Calculated properties

compound, space group, case, method, result, measured
Zr2Sn2SSe7, -, "2D slab, -1.2% uniaxial strain in its plane, at right angles to a shortest lattice vector", WC, workfunction 5.82 eV, -
CsVMo2O8, P-3m1, +1.5% shear strain between [11-20] and [0001], GGA-PBEsol, mean nearest-neighbour (NN) spacing 1.893 Å; distance from vanadium to the closest atom in its first coordination shell 1.943 Å; longest V–neighbour distance in the first coordination sphere 1.951 Å, -
cubic ZnTeO4, F-43m, -, GGA-PBE, min. optical phonon freq. at Γ (imag. as negative) -137.8 1/cm, -
orthorhombic Mn3Fe2Ni, Pmm2, -, MACE-MPA-0 (machine-learned potential), min. optical phonon freq. at Γ (imag. as negative) 82.80 1/cm, -
diamond (carbon), -, -, DFT-LDA, B0 463 GPa, bulk modulus 442 GPa (diamond)
monoclinic Mg6SnZnSe8, C2/m, -, HSE06@PBE, computed min. direct gap 2.186 eV, -
tetragonal Fe3PtCo, P4mm, -, MACE-MPA-0 (machine-learned potential), V/N 12.7 Å3/atom, -
trigonal Cd3HgS4, P3m1, -2% uniaxial strain along [11-20], GGA-PBEsol, V/N 24.8 Å3/atom, -